Ag2ZnFeO4 [P2/m]
functional: r2SCAN+U
Fe local moment: 3.73 μ_B

CoIrSi [Pnma, orthorhombic]
functional: HSE06
computed energy band gap: 0.00 eV

K2Li2ZrS4 [C2/m]
functional: r²SCAN
E above hull: 0.0 meV atom⁻¹
E_coh: 4.15 eV/atom
calculated density: 2.66 g/cm³

PdPt₃Si₂ [Pmc2₁, orthorhombic]
functional: r²SCAN
mean Bader atomic volume of palladium: 15.2 Å³
mean Bader atomic volume of platinum: 18.4 Å³
mean Bader atomic volume of silicon: 8.5 Å³